Simulation summary

rigid-ion Morse (force field) run on ZnMgO2 (R3m), biaxial ε∥ = +2.4%, (10-10) plane finished: E_strain = 6.763 meV atom⁻¹, average of the two in-plane principal stresses (tension taken as positive) = 3.799 GPa
PET-OMAD-S (machine-learned potential) run on GaIn2La3 (P-3m1), uniaxial [11-20] strain of +0.75% (remark: doubtful: this method may have relaxed the cell to another structure than the given one) finished: E_strain = -2.531 meV atom⁻¹, uniaxial stress (tension positive) = -2.020 GPa
r²SCAN run on CdS (P42/mnm), -2.4% uniaxial strain along [110] finished: E_strain = 1.932 meV atom⁻¹, uniaxial stress (tension positive) = -0.946 GPa
LDA run on BiLiRb2 (Cmcm), +2% (001) biaxial strain, out-of-plane dimension fixed finished: E_strain = 2.920 meV atom⁻¹, average of the two in-plane principal stresses (tension taken as positive) = 0.642 GPa
SevenNet-0 (machine-learned potential) run on chalcopyrite ZnGeAs2 (I-42d), -2% uniaxial strain along [100] finished: E_strain = 0.961 meV atom⁻¹, uniaxial stress (tension positive) = -0.646 GPa
PBEsol run on Sn2AgYS4 (P2/m), uniaxial [001] strain of +2% finished: E_strain = 1.914 meV atom⁻¹, uniaxial stress (tension positive) = 1.404 GPa
MACE-MPA-0 (machine-learned potential) run on BiLaO2Se (P2_1/m), uniaxial strain ∥ [001]: +3%, transverse dimensions constant finished: E_strain = 7.237 meV atom⁻¹, uniaxial stress (tension positive) = 3.520 GPa
r²SCAN+D3(BJ)-ATM run on wurtzite gallium(III) arsenide, biaxial ε∥ = +3%, (11-20) plane finished: E_strain = 20.11 meV atom⁻¹, average of the two in-plane principal stresses (tension taken as positive) = 4.589 GPa
PET-OMat-S (machine-learned potential) run on TaTlBa2O6 (Fm-3m), uniaxial [001] strain of -1.6% finished: E_strain = 1.878 meV atom⁻¹, uniaxial stress (tension positive) = -2.497 GPa
r²SCAN run on AuRu2Y3 (P4/mmm), uniaxial [100] strain of +3% (remark: doubtful) finished: E_strain = 6.669 meV atom⁻¹
PET-OMat-S (machine-learned potential) run on BiNiLa (F-43m), +3.6% [001]/[110] shear strain finished: E_strain = 2.603 meV atom⁻¹, τ_shear = 0.902 GPa
PET-MAD-S 1.6 (machine-learned potential) run on PtNb (Amm2), uniaxial strain ∥ [001]: +1%, transverse dimensions constant finished: E_strain = 1.163 meV atom⁻¹, uniaxial stress (tension positive) = 2.234 GPa
SevenNet-l3i5 (machine-learned potential) run on cadmium silicon phosphide chalcopyrite, +2% (100) biaxial strain, out-of-plane dimension fixed finished: E_strain = 7.923 meV atom⁻¹, average of the two in-plane principal stresses (tension taken as positive) = 2.788 GPa
rigid-ion Morse (force field) run on ZnMg3O4 (R-3m), uniaxial [1-100] strain of +0.8% finished: E_strain = 0.484 meV atom⁻¹, uniaxial stress (tension positive) = 2.059 GPa
PET-MAD-S 1.6 (machine-learned potential) run on SrHgIn2Ge (I4mm), -1.6% biaxial strain in the (110) plane finished: E_strain = 2.979 meV atom⁻¹, average of the two in-plane principal stresses (tension taken as positive) = -1.144 GPa
PET-OMat-S (machine-learned potential) run on triclinic CaGe2O5, biaxial ε∥ = +2%, (100) plane finished: E_strain = 7.571 meV atom⁻¹, average of the two in-plane principal stresses (tension taken as positive) = 4.995 GPa